Simulation summary

[DFT-r2SCAN] Ca2 Ga3 Ge1 Pt4 (space group #115): reflectance (450 nm) = 57 %, reflectance (550 nm) = 68 %, reflectance (633 nm) = 69 %, reflectance (650 nm) = 70 %
[DFT-r2SCAN] Bi2 Ge2 Mg1 Pt7 (space group #139): reflectance (450 nm) = 64 %, reflectance (550 nm) = 61 %, reflectance (633 nm) = 60 %, reflectance (650 nm) = 60 %
[DFT-r2SCAN] Al2 Ga2 Mg1 Sr1 (space group #164): reflectance (450 nm) = 64 %, reflectance (550 nm) = 60 %, reflectance (633 nm) = 61 %, reflectance (650 nm) = 62 %
[DFT-r2SCAN] Mo3 Si4 Ti2 (space group #14): reflectance (450 nm) = 46 %, reflectance (550 nm) = 47 %, reflectance (633 nm) = 50 %, reflectance (650 nm) = 51 %
[r2SCAN+rVV10] P1 Sb4 Te7 (space group #164): reflectance (450 nm) = 80 %, reflectance (550 nm) = 76 %, reflectance (633 nm) = 74 %, reflectance (650 nm) = 73 %
[DFT-r2SCAN] YPt2Ga2 (space group I4/mmm): reflectance (450 nm) = 35 %, reflectance (550 nm) = 62 %, reflectance (633 nm) = 72 %, reflectance (650 nm) = 73 %
[DFT-r2SCAN] Ga4 Rh2 Ru1 Sr1 (space group #166): reflectance (450 nm) = 43 %, reflectance (550 nm) = 51 %, reflectance (633 nm) = 50 %, reflectance (650 nm) = 49 %
[DFT-r2SCAN] Ca1 Ga2 Rh4 Si1 (space group #166): reflectance (450 nm) = 47 %, reflectance (550 nm) = 51 %, reflectance (633 nm) = 52 %, reflectance (650 nm) = 51 %
[DFT-r2SCAN] Fe1 Ga2 Nb6 (space group #189): reflectance (450 nm) = 54 %, reflectance (550 nm) = 55 %, reflectance (633 nm) = 58 %, reflectance (650 nm) = 58 %
[r2SCAN+rVV10] La8 N1 P3 Te4 (space group #166): reflectance (450 nm) = 26 %, reflectance (550 nm) = 27 %, reflectance (633 nm) = 21 %, reflectance (650 nm) = 20 %
[DFT-r2SCAN] MgRh8 (space group I4/mmm): reflectance (450 nm) = 74 %, reflectance (550 nm) = 76 %, reflectance (633 nm) = 78 %, reflectance (650 nm) = 78 %
[DFT-r2SCAN] Ir2 Mg3 Sr2 (space group #12): reflectance (450 nm) = 49 %, reflectance (550 nm) = 53 %, reflectance (633 nm) = 56 %, reflectance (650 nm) = 56 %
[r2SCAN+rVV10] Tl2BiSbSe4 (space group Imma): reflectance (450 nm) = 64 %, reflectance (550 nm) = 58 %, reflectance (633 nm) = 54 %, reflectance (650 nm) = 53 %
[DFT-r2SCAN] Rh3 V2 (space group #71): reflectance (450 nm) = 70 %, reflectance (550 nm) = 70 %, reflectance (633 nm) = 66 %, reflectance (650 nm) = 65 %
[DFT-r2SCAN] Cu3 La1 Sc1 (space group #63): reflectance (450 nm) = 39 %, reflectance (550 nm) = 60 %, reflectance (633 nm) = 71 %, reflectance (650 nm) = 72 %
[DFT-r2SCAN] Ga1 La1 Ru1 (space group #129): reflectance (450 nm) = 49 %, reflectance (550 nm) = 55 %, reflectance (633 nm) = 53 %, reflectance (650 nm) = 52 %
[DFT-r2SCAN] Ca1 Sc1 Se2 (space group #166): reflectance (450 nm) = 12 %, reflectance (550 nm) = 10 %, reflectance (633 nm) = 12 %, reflectance (650 nm) = 14 %
[DFT-r2SCAN] Ti3 V1 (space group #225): reflectance (450 nm) = 49 %, reflectance (550 nm) = 42 %, reflectance (633 nm) = 41 %, reflectance (650 nm) = 44 %
[DFT-r2SCAN] Ga2 Mg1 Ni1 Pd4 (space group #123): reflectance (450 nm) = 56 %, reflectance (550 nm) = 60 %, reflectance (633 nm) = 66 %, reflectance (650 nm) = 67 %
[DFT-r2SCAN] Bi1 Ga2 Pt3 (space group #63): reflectance (450 nm) = 53 %, reflectance (550 nm) = 57 %, reflectance (633 nm) = 60 %, reflectance (650 nm) = 61 %
[DFT-r2SCAN] Co3 Mn1 Ta2 (space group #166): reflectance (450 nm) = 57 %, reflectance (550 nm) = 60 %, reflectance (633 nm) = 63 %, reflectance (650 nm) = 64 %
[r2SCAN+rVV10] Ag5Te6 (space group C2/m): reflectance (450 nm) = 49 %, reflectance (550 nm) = 79 %, reflectance (633 nm) = 84 %, reflectance (650 nm) = 85 %
[r2SCAN+rVV10] Ba2PdBi2 (space group C2/m): reflectance (450 nm) = 41 %, reflectance (550 nm) = 42 %, reflectance (633 nm) = 38 %, reflectance (650 nm) = 37 %
[DFT-r2SCAN] YPdAu (space group I4mm): reflectance (450 nm) = 40 %, reflectance (550 nm) = 34 %, reflectance (633 nm) = 41 %, reflectance (650 nm) = 44 %
[DFT-r2SCAN] Ga1 Mg1 Ru1 (space group #107): reflectance (450 nm) = 48 %, reflectance (550 nm) = 45 %, reflectance (633 nm) = 41 %, reflectance (650 nm) = 42 %
[DFT-r2SCAN] Ca1 Cu1 Pt1 Y1 (space group #38): reflectance (450 nm) = 47 %, reflectance (550 nm) = 50 %, reflectance (633 nm) = 58 %, reflectance (650 nm) = 59 %
[DFT-r2SCAN] Hf1 Ni4 P2 (space group #136): reflectance (450 nm) = 42 %, reflectance (550 nm) = 41 %, reflectance (633 nm) = 49 %, reflectance (650 nm) = 51 %
[DFT-r2SCAN] Cu1 Ni1 Pt1 (space group #44): reflectance (450 nm) = 58 %, reflectance (550 nm) = 64 %, reflectance (633 nm) = 68 %, reflectance (650 nm) = 68 %
[DFT-r2SCAN] Nb1 Si1 Zr1 (space group #139): reflectance (450 nm) = 50 %, reflectance (550 nm) = 55 %, reflectance (633 nm) = 58 %, reflectance (650 nm) = 57 %
[DFT-r2SCAN] Chevrel phase TbMo₆Se₈: reflectance (450 nm) = 43 %, reflectance (550 nm) = 44 %, reflectance (633 nm) = 44 %, reflectance (650 nm) = 44 %
[r2SCAN+rVV10] Sb8 Se24 Sn5 Tl4 (space group #12): reflectance (450 nm) = 47 %, reflectance (550 nm) = 43 %, reflectance (633 nm) = 41 %, reflectance (650 nm) = 41 %
[DFT-r2SCAN] Au1 Mg1 Zn1 (space group #63): reflectance (450 nm) = 65 %, reflectance (550 nm) = 74 %, reflectance (633 nm) = 69 %, reflectance (650 nm) = 68 %